DFT results

substitutional selenium impurity at the Σ5 (210)[001] symmetric tilt grain boundary in face-centered cubic copper, coverage of 1 Se per 0.14 nm² of grain boundary, strained in tension perpendicular to the boundary at 0 K without Poisson contraction, 30-site bicrystal supercell with a smallest lateral dimension of 3.6 Å and boundaries separated by 12 Å by PBEsol (remark: not checked against measurements; the boundary with Se gave way in part first, so it may depend much on the loading steps; less sure, as a step didn't converge) -> gain in theoretical tensile strength over the clean boundary (negative if weakened) -54.2 %